DFT results

When a polar o-phase (Pca21) HfO$_2$ (011) film with 8 layers of metal ions and vacuum on both sides (polarized along c, with Cl⁻ and H⁺ adsorbed on the positive and negative surfaces respectively, each at a coverage of 1 per 37 Å²) is calculated with r2SCAN+rVV10 (remark: not checked against measurements; rough, as the bare film leaves this phase), the energy change from the bare film (per pair of charges put on the faces, taking up HCl, negative if favorable) is -1.902 eV.